Calculated properties

SiCl4/C54-TiSi2(111) (Si termination, CH3CH(CH3)O precoverage 3.7 nm⁻²), 1.36 nm² cell; rev-vdW-DF2 (remark: the surface itself rearranges); net Bader charge on the adsorbate: -0.03 e; work function change on adsorption: 0.08 eV; highest harmonic wavenumber of the adsorbate: 587 cm-1
AlH2(Me-amd) adsorbed on Al-terminated NiAl(100), Me-amd: N,N'-dimethylacetamidinate; optB88-vdW//rev-vdW-DF2 (remark: the same calculation in rev-vdW-DF2 missed its lab check); adsorption energy (negative if bound): -3.77 eV; formation energy (against Al(s), CH4(g), NH3(g) and H2(g)): 0.06 eV
gaseous PbOCl2, name: dichlorooxolead; binary-encounter-Bethe (BEB) theory on G0W0 levels//ωB97X-D3(BJ) (remark: not checked against measurements; too low, as an outer core shell is left out); electron-impact ionization rate coefficient (Maxwellian electrons, kT = 2 eV): 2.2e-16 m³/s; electron-impact ionization rate coefficient (Maxwellian electrons, kT = 3 eV): 2.2e-15 m³/s; electron-impact ionization rate coefficient (Maxwellian electrons, kT = 5 eV): 1.6e-14 m³/s; electron-impact ionization rate coefficient (Maxwellian electrons, kT = 10 eV): 8.4e-14 m³/s
amorphous In-Ga-O with In:Ga = 1:2, O atom (bonded to 3 In and 1 Ga; 2.58 Å from the defect) at an O vacancy (charge 0; the missing O was bonded to 1 In and 2 Ga; nearest metals Ga at 1.5 Å, In at 1.9 Å, Ga at 2.4 Å, In at 3.2 Å and Ga at 3.6 Å); LAK on r²SCAN geometries (remark: such values missed their lab check; a learned potential made the glass); quadrupole coupling C_Q of ¹⁷O: 3.55 MHz
amorphous In-Ga-Zn oxide (In:Ga:Zn = 2:1:1), Ga atom (bonded to 5 O; 3.81 Å from the defect) at an O vacancy holding one H (charge -1; as H on metal; the missing O was bonded to 1 In, 1 Ga and 1 Zn; nearest metals Zn at 1.5 Å, Ga at 1.8 Å, In at 2.0 Å, Ga at 2.7 Å and Zn at 3.5 Å); r2SCAN meta-GGA (remark: such values missed their lab check; a learned potential made the glass; the structure isn't a minimum in HSE06; it may ionize in a larger cell; metals trap two of the electrons, and in HSE06 such forms are almost never as stable as charge +1); quadrupole coupling C_Q of ⁷¹Ga: -8.6 MHz; field-gradient asymmetry η: 0.55
In(NH2)F2 + NH3 → In(NH2)2F + HF (gas-phase protonolysis); collision-limit rate theory on CCSD(T)//ωB97X-D3(BJ) (remark: the same calculation in ωB97M-V missed its lab check on rates; no saddle was found, and the real rate may be far lower; the pair may be trapped as a complex); log10 of an upper bound on the rate constant in cm³ molecule⁻¹ s⁻¹ (100 °C, high-pressure limit): -14.5; log10 of an upper bound on the rate constant in cm³ molecule⁻¹ s⁻¹ (200 °C, high-pressure limit): -13.4; log10 of an upper bound on the rate constant in cm³ molecule⁻¹ s⁻¹ (300 °C, high-pressure limit): -12.6; log10 of an upper bound on the rate constant in cm³ molecule⁻¹ s⁻¹ (400 °C, high-pressure limit): -12.1
monoclinic ZrO2 [P21/c], S on O's site, charge -1, spin 1/2, on the O site with 3 Zr at a mean 2.09 Å, about C1 symmetry, nucleus: O with 4 Zr at 2.14 to 2.23 Å, 2.17 Å from the atom with the most spin; r²SCAN on HSE06 geometries; quadrupole coupling eQVzz/h of ¹⁷O: -0.86 MHz; net spin on the atom (in its Voronoi cell): 0.031 electrons
α-quartz SiO2(0001) slab with geminal silanols at 9.7 per nm², band of the O-H stretch of hydrogen-bonded OH bonded to Si (3 modes per cell) at the reacting site after the step O-H* + HfCl4 → O-HfCl3* + HCl, 1.4 nm² cell; rev-vdW-DF2 (remark: not checked against measurements; the product may have lower forms); infrared intensity (per cell, field normal to the surface): 20 km/mol
Mg3CdTe4 [P-43m], Ge on the Te site, an ordered alloy; DD-RSH-CAM; distance from the Ge atom to its nearest neighbour, Te (charge +4): 2.76 Å; displacement of the Ge atom from the lattice site (charge +4): 2.34 Å; distance from the Ge atom to its nearest neighbour, Cd (charge +2): 2.57 Å; displacement of the Ge atom from the lattice site (charge +2): 2.32 Å; distance from the Ge atom to its nearest neighbour, Cd (charge +1): 2.91 Å; displacement of the Ge atom from the lattice site (charge +1): 0.09 Å
monoclinic hafnium oxide, defect pair of S on the O site and Zr on the Hf site, charge +1, spin 1/2, on the O site with 3 Hf at a mean 2.08 Å, about C1 symmetry, nucleus: Zr with 6 O at 2.04 to 2.23 Å and 1 S at 2.89 Å, part of the defect, 2.89 Å from the atom with the most spin; r²SCAN on HSE06 geometries (remark: this charge is never the stable one; the isotropic part is numerically unsure by about 3 MHz; the isotropic part lacks core polarization; in a test radical the isotropic part was over 25% off the all-electron value); isotropic ⁹¹Zr hyperfine coupling a: -3.69 MHz
Al2O3(0001) (α phase, clean surface), Al atom (bonded to C and 2 Cl, and to 3 O of the surface) of intact adsorbed AlMeCl2, coverage 0.73 per nm²; r²SCAN ΔSCF on r²SCAN+rVV10 geometries (remark: its lab check passed, but had no case like this; its calibration, in a metal, may not carry over); core-level Al 2p3/2 binding energy (from the vacuum level of the adsorbate-free surface, calibrated to one measured line): 80.34 eV
amorphous phase of In-Ga-Zn-O with 3:2:1 cation stoichiometry, Ga atom (bonded to 4 O at 1.82 to 1.87 Å), defect-free, quenched sample 7; r²SCAN with semicore states (remark: such values missed their lab check; a learned potential made the glass; the sign means little, as η is near 1); quadrupole coupling C_Q of ⁷¹Ga: 12.4 MHz
c-boron nitride, Fe on the B site, charge -2, 3 unpaired electrons, no free-carrier scattering, 1e20 defects/cm³; r²SCAN + T-matrix and Boltzmann transport (remark: this method missed its lab check on dopants that give free carriers; the defect's scattering is probably a little low; leaves out scattering by the defect's spin or reorientation); lattice thermal conductivity at 200 K: 515 W/(m K); lattice thermal conductivity at 400 K: 275 W/(m K); lattice thermal conductivity at 600 K: 231 W/(m K)
diamond (carbon), Re substitutional, net spin 1 μB at charge 0 and 0 μB at charge -1; r2SCAN meta-GGA (remark: such values missed their lab check); relaxation energy (charge 0, from the geometry of charge -1): 0.03 eV; Huang Rhys factor (charge 0, from the geometry of charge -1): 0.36; effective phonon energy (charge 0, along the 0/-1 configuration coordinate): 88 meV; relaxation energy (charge -1, from the geometry of charge 0): 0.03 eV; Huang Rhys factor (charge -1, from the geometry of charge 0): 0.37; effective phonon energy (charge -1, along the 0/-1 configuration coordinate): 90 meV
Ag diffusion along the coincidence interface of Cu(111) with Ta-terminated trigonal Ta2N(0001), matched at 13:9 surface cells, rotated by 13.9°, Ta2N strained by -1.2% and -1.2%; RPBE (remark: the same calculation in r2SCAN missed its lab check; an idealized interface); activation energy including any defect formation (along [-101]): 1.45 eV; activation energy including any defect formation (along [1-21]): 1.45 eV; activation energy in the easiest direction minus the bulk's: -0.11 eV; activation energy in the easiest direction minus the bulk's, plus the segregation energy: -0.47 eV
O_i in a-In-Zn-O (In:Zn = 1:2), mean over sites; HSE06 (relaxed in HSE06) + transition-state theory with r²SCAN prefactors (remark: a learned potential made the glass; not checked against measurements; it may sooner change its charge at some sites; a lower hop is often missed); log10 of the lowest-barrier hop's rate per second (charge -2, the spare oxide ion moves on, at 100 °C): 2.5; log10 of the lowest-barrier hop's rate per second (charge -2, the spare oxide ion moves on, at 250 °C): 5.6; log10 of the lowest-barrier hop's rate per second (charge -2, the spare oxide ion moves on, at 400 °C): 7.3
single Zn atom adsorbed on Ru(10-10); transition-state theory on r²SCAN+rVV10 with PBEsol's prefactor (remark: this method missed its lab check on barriers; the slab's magnetism may be an artefact); rate per path of hopping in the easiest direction (25 °C): 2.3e+07 s⁻¹; rate per path of hopping in the easiest direction (100 °C): 2.6e+08 s⁻¹; rate per path of hopping in the easiest direction (250 °C): 4.2e+09 s⁻¹; rate per path of hopping in the easiest direction (400 °C): 1.9e+10 s⁻¹
the reaction MoCp2Cl2(g) + 5/4 H2O(g) → Mo(s) + 7/4 CpH(g) + 5/4 CO(g) + 2 HCl(g); ωB97M(2) with measured sublimation enthalpies (remark: the same calculation in ωB97M-V missed its lab check); reaction enthalpy at 298 K: 2.56 eV
amorphous phase of In-Ga-Zn-O with 5:1:6 cation stoichiometry, O atom (neighbours Zn at 1.89 Å (which has 4 O), Ga at 1.95 Å (5 O), In at 2.14 Å (5 O); 2.35 Å from the defect) at interstitial H (charge -1; as H on metal; nearest metals Zn at 1.6 Å, In at 2.0 Å, Zn at 2.4 Å, Zn at 2.6 Å and Zn at 3.2 Å); r2SCAN meta-GGA (remark: not checked against measurements; a learned potential made the glass; usually not the lowest form at this charge; includes a lasting rearrangement of the glass; without the cell's charged background, about 0.2 eV higher per unit of positive charge; with the core hole its sign may differ); initial-state O 1s binding-energy shift (relative to its element's mean in the defect-free film): -0.73 eV; initial-state O 1s binding-energy shift (relative to the same atom without the defect): -1.16 eV
alpha-tungsten monoboride, (110) top surface, current in that plane and perpendicular to [1-10], single crystal with fully diffuse surfaces; r²SCAN + a Boltzmann size-effect model (remark: not checked against measurements; its bulk resistivity comes from a calculation that missed its lab check); square-wire resistivity at 295 K (5 nm wide): 48.7 μΩ cm; square-wire resistivity at 295 K (10 nm wide): 33.2 μΩ cm; square-wire resistivity at 295 K (20 nm wide): 25.6 μΩ cm
aqueous [Ce(NO3)(H2O)8]³⁺, tricapped trigonal prismatic, singlet, ligand bound by 1 O; ligand, in any protonation state: nitrate; B3LYP-D4/C-PCM with no outer waters; highest harmonic wavenumber: 3815 cm-1
(11-20)-oriented AlN surface, otherwise free of adsorbates, reaction NH3(g) + Cl* → NH2* + HCl(g) (exchange with a surface group; the molecule's H atom bonds to the surface group's Cl atom, and the rest of the molecule stays on the surface) at a surface Al atom, a neighbouring N bears H, 1.07 nm² cell; HSE06-D3(BJ)//r²SCAN+rVV10 (remark: not checked against measurements); adsorption energy before reaction (negative if bound): -1.85 eV; reaction energy (from the separated reactants to the separated products): 1.01 eV
amorphous In-Ga-O with In:Ga = 2:1, O atom (bonded to 1 In and 2 Ga; 2.92 Å from the defect) at an O vacancy (charge 0; the missing O was bonded to 2 In and 2 Ga; nearest metals Ga at 1.6 Å, Ga at 1.7 Å, In at 2.6 Å, In at 2.8 Å and Ga at 3.4 Å); LAK on r²SCAN geometries (remark: such values missed their lab check; a learned potential made the glass; includes a lasting rearrangement of the glass; the sign means little, as η is near 1); quadrupole coupling C_Q of ¹⁷O: 2.10 MHz
gas-phase protolysis Ta((CH3)3CN)(N(CH3)2)3 + CH3CH(CH3)OH → Ta(CH3CH(CH3)O)((CH3)3CN)(N(CH3)2)2 + HN(CH3)2; PW6B95-D3(BJ)//ωB97X-D3(BJ) (remark: the same calculation in ωB97M-V missed its lab check on activation energies); activation enthalpy at 298 K (from separated reactants, singlet path): -23.4 kJ/mol